Simulation summary

| compound | symmetry | method | calculated Eg [eV] |
|---|---|---|---|
| palladium(II) disulfate | Cmcm | DD-r²SCANH with spin-orbit coupling | 4.6 |